| formula | space group | case | theory | remark | substitution energy [eV] |
|---|---|---|---|---|---|
| K2NiF4-type calcium orthosilicate | I4/mmm | Ir_Ca, substitution level 1/10 | rMS-RPBEl | doubtful: it includes the strain energy of another functional's geometry | 9.3 |
| SnLa2BaO6 | P2_1/c | Ti_Sn, substitution level 1/4 | DFT-PBEsol | - | -4.2 |